Crystal; Space group; System; Functional; Remark; Result
a-HfO2 with an OH site density of 6.7 sites/nm²; -; reaction HfCp(OMe)3 → Hf(C5H5)(OMe)2* + OMe* (HfCp(OMe)3 = (cyclopentadienyl)trimethoxohafnium), 1.19 nm² cell; optB88-vdW//r²SCAN+rVV10; "not checked against measurements; one patch of a glass that a learned potential made"; reaction energy to the adsorbed products, relative to the separated reactants -2.24 eV
gas-phase reaction SnMe3Cl → SnMe2Cl + Me; -; -; ωB97M-V//PBE0-D3(BJ) in PySCF; -; bond dissociation energy at 298 K (as an enthalpy) 290.6 kJ mol⁻¹
amorphous indium zinc oxide with an atomic In:Zn ratio of 1:5; -; "O atom (bonded to 4 Zn; 2.21 Å from the defect) at an O vacancy holding two H (charge +2; as one H on metal and a hydroxyl; the missing O was bonded to 1 In and 3 Zn; nearest metals Zn at 1.9 Å, Zn at 2.2 Å, In at 2.3 Å, Zn at 2.8 Å and Zn at 3.1 Å)"; HSE06 on r²SCAN geometries; "such values missed their lab check; a learned potential made the glass"; ¹⁷O quadrupolar coupling constant C_Q 3.17 MHz
decomposition of adsorbed Si(CH3)2(OH) to adsorbed Si(CH3)2 and adsorbed OH on the W(110) surface; -; -; r²SCAN+rVV10//rev-vdW-DF2; not checked against measurements; ΔrE for separately adsorbed species -0.20 eV
an N dangling bond (backed by two Ga and one Al) near the interface of SiO2 on the polar faces of Al0.25Ga0.75N; -; 1.1 Å into the Al0.25Ga0.75N from interface 2, the N face, (000-1), of Al0.25Ga0.75N against SiO2; HISS; "one site in one model; shallow levels aren't counted"; "thermodynamically stable charge state for EF at the Al0.25Ga0.75N valence band maximum 0.00 e; favored charge state under n-type-limit conditions, EF = EC of Al0.25Ga0.75N -1 e"
the fcc Cu(111) / Lu-terminated C15 Al2Lu(111) junction; -; listed from the bottom up, matched at 13:3 surface cells, strained by up to 1.7%, each crystal's close-packed rows turned from the last one's by 16°; r²SCAN; an idealized interface; "interface interlayer spacing, Cu below, Al2Lu above 1.11 angstrom; shortest Cu-Al distance between the lower Cu and the upper Al2Lu 2.40 angstrom; shortest Cu-Lu distance between the lower Cu and the upper Al2Lu 2.84 angstrom"
HCHO on amorphous SiO2 with 4.1 OH/nm²; -; coverage 0.69 per nm², intact; r²SCAN+rVV10; "one small patch, and a learned potential made the glass; the surface is metastable, as it has a lower form; at best metastable, as a reacted form is lower in r2SCAN+rVV10"; "shortest O-H···O hydrogen bond length, from surface H to acceptor O 1.84 angstrom; largest change in C-O bond length on adsorption 0.014 angstrom; largest change in C-H bond length on adsorption -0.009 angstrom"
Mo(110) (clean surface); -; "tetrakis(dimethylamido)hafnium adsorbed on a full inhibitor layer of 3-hexyne (bound by hexyne → C6H9* + ½ H2; 3.3 per nm²), less one molecule per cell,, 1.54 nm² cell"; rev-vdW-DF2//r²SCAN+rVV10; not checked against measurements; energy of molecular adsorption, with negative values meaning bound -0.72 eV
C on O's site with added F near the interface of amorphous SiO2 on amorphous InGaZnO4 (model 2); -; 2.0 Å into the amorphous InGaZnO4 from interface 1; TASK; "one site in one model; a metastable level in HSE06; the glass itself may hold the carrier; includes a wider rearrangement of the stack; the same calculation in HSE06 missed its lab check"; trap energy ET − EV for the +3/+2 transition, with respect to the a-InGaZnO4 valence band 2.40 eV
a free-standing (110) film of 8 cation layers cut from polar orthorhombic (Pca21) ZrO2; -; polar axis c, 2×1 cell, bare; r²SCAN+rVV10; not checked against measurements; "E_surf (mean of both faces) 1.9 J/m2; E − E(bulk monoclinic P21/c) 581.3 meV per cation; bulk energy of the parent phase with respect to monoclinic P21/c bulk 34.8 meV per cation; abs(E_vac(top face) − E_vac(bottom face)) 0.00 eV"
Ta2Be17; R-3m, rhombohedral; r2SCAN structure; LAK + Boltzmann transport with a constant mean free path; not checked against measurements; "transverse orbital magnetoresistance Δρ/ρ at Bλ = 100 T nm (averaged over three axes) 1.7 %; transverse orbital magnetoresistance Δρ/ρ at Bλ = 1000 T nm (averaged over three axes) 44 %; ordinary (orbital) longitudinal magnetoresistance averaged over three axes at a field–mean-free-path product of 100 T nm 1.1 %; ordinary (orbital) longitudinal magnetoresistance averaged over three axes at a field–mean-free-path product of 1000 T nm 35 %"
the aqueous cleavage of the In-P bond of In(OH)2(H2O)-PH2 (a cluster model of InP) by HF; -; no further explicit waters, etchant at 1 mol/L, a path on which the metal first binds the new group; ωB97M-V/C-PCM//B3LYP-D4; "this method missed its lab check; the change with temperature is unreliable; the metal has fewer neighbors than in many solids, so may react far more easily than its film; the metal may hold too few waters; ωB97M-V's barriers on metals are below measured ones"; log10 of the per-bond transition state theory rate in s⁻¹ at 80 °C in 1 M etchant -4.2